Ni3Fe2Ti(PO4)6 [R3]
functional: r2SCAN+U
net magnetic moment μ: 0.00 μB/atom

RbLi2AsS4 [I-42m]
functional: r2SCAN + spin-orbit coupling
valence-band spin splitting Δv: 16 meV
conduction-band spin splitting Δc: 0.00 meV

Rb6CaBr8 [R-3]
functional: r2SCAN+rVV10
basal-plane hole effective mass: 10 m0

Li2MgSnCl6 [R3]
functional: r²SCAN
principal EFG component Vzz at the Mg site: 0.054 ×10²¹ V/m²
Mg quadrupolar asymmetry parameter ηQ: 0.00
abs(CQ) for Mg: 0.259 MHz
highest NQR transition frequency for Mg: 0.078 MHz
principal EFG component Vzz at the Sn site: 1.34 ×10²¹ V/m²
Sn quadrupolar asymmetry parameter ηQ: 0.00

Li4PmTm3Se8 [R-3m]
functional: r²SCAN
conduction-band effective mass parallel to the ab plane: 0.44 m0
electron mass parallel to the c-axis: 0.62 m0

Cr3FeCo4 [I4/mmm]
functional: r²SCAN
volume dependence of the magnetic moment, ∂ln m/∂ln V: 1.24
hydrostatic bulk modulus: 140 GPa

Pd3Au4Zn [C2/m]
functional: r²SCAN
average volume per atom: 16.0 Å^3/atom

Fr3ZnF6 [Fm-3m]
functional: r²SCAN
interband part of Im ε(ω) at a photon energy of 0.5 eV: 0.16
interband part of Im ε(ω) at a photon energy of 0.75 eV: 0.00
interband part of Im ε(ω) at a photon energy of 1 eV: 0.59
interband part of Im ε(ω) at a photon energy of 1.25 eV: 1.1
interband part of Im ε(ω) at a photon energy of 1.5 eV: 0.44
interband part of Im ε(ω) at a photon energy of 2 eV: 0.04

Zr3RuRh2Ga3 [P-62m], 99Ru Mössbauer spectrum
functional: r²SCAN
Ru isomer shift δ (vs. Ru metal): -0.36 mm/s
signed quadrupole coupling constant (QCC) of Ru: 1.29 mm/s
principal EFG component Vzz at the Ru site: 16.6 ×10²¹ V/m²
Ru quadrupolar asymmetry parameter ηQ: 0.00

NaNiF3 [Cmcm]
functional: r2SCAN+U
NN Ni–F separation: 1.99 Å
NN Na–F separation: 2.26 Å

BiMgGaS4 [Imma]
functional: r²SCAN
average volume per atom: 22.3 Å^3/atom

Zn3BeSe4 [I-42m]
functional: r²SCAN
energy separation between the two highest valence bands: 0.00 eV

La3Ni4Zn2 [C2/m]
functional: r²SCAN
elastic constant C46: 4.4 GPa

MgGaAl4 [Cmmm]
functional: r²SCAN
reflectivity for light of wavelength 450 nm: 89 %
reflectivity for light of wavelength 550 nm: 87 %
reflectivity for light of wavelength 633 nm: 85 %
reflectivity for light of wavelength 650 nm: 84 %

Mn3Ga2O8 [C2/m]
functional: r2SCAN+U shifted to the HSE06 gap
energy at which direct absorption first reaches 1 per micrometre: 3.25 eV
theoretical blueshift of the absorption onset from the bandgap: 0.28 eV
energy at which direct absorption first reaches 10 per micrometre: 4.07 eV
optical absorption coefficient for vertical transitions at a wavelength of 589 nm: 0.00 per μm
η_max of an ideal 0.5 μm thick solar cell (direct transitions only): 2.6 %

Sr2CeTaO6 [P21/c]
functional: r2SCAN+U
net magnetic moment μ: 0.10 μB/atom

Fe2VBr8 [C2/m]
functional: r2SCAN+U+rVV10
⟨V_Bader⟩(Fe): 12.3 Å^3
⟨V_Bader⟩(V): 11.6 Å^3
⟨V_Bader⟩(Br): 35.8 Å^3

Cs2HgSeBr6 [I4/mmm]
functional: r2SCAN+rVV10
bromine 4p band centre (filled states only, valence band top at zero): -2.46 eV

Pd4CuBi [C2/m]
functional: r²SCAN
plasma energy: 5.16 eV
Fermi-surface rms average of vF: 6.49 ×10⁵ m/s
product of resistivity and mean free path: 12.5 ×10⁻¹⁶ Ω m²
minimum unscreened plasma frequency: 4.31 eV
largest principal value of ωp: 5.70 eV
ρλ along the most favorable axis: 10.0 ×10⁻¹⁶ Ω m²

ScRhPdZn [F-43m]
functional: r²SCAN
σ_abs/V for a small spherical nanoparticle in water at λ = 400–700 nm: 20 μm²/μm³
σ_abs/V for a small spherical nanoparticle in water at λ = 700–1350 nm: 5.3 μm²/μm³

CsCrSe3 [P-1]
functional: r2SCAN+rVV10
ΔE to next VB (same spin): 0.14 eV

NH4H2PO2 [Cmme]
functional: r2SCAN+rVV10
theoretical smallest valence-to-conduction band separation at the same k-point: 5.64 eV

CsRbZn2Sb2 [P-3m1]
functional: r2SCAN+rVV10
hull distance: 0.0 meV/atom
cohesive energy (E_coh): 2.26 eV/atom
ρ: 4.79 g/cm³
SOC-corrected formation energy: -0.499 eV/atom

Mn2PtSb6 [P-31m]
functional: r²SCAN
maximum integrated spin magnetization within an atomic sphere: 3.37 μB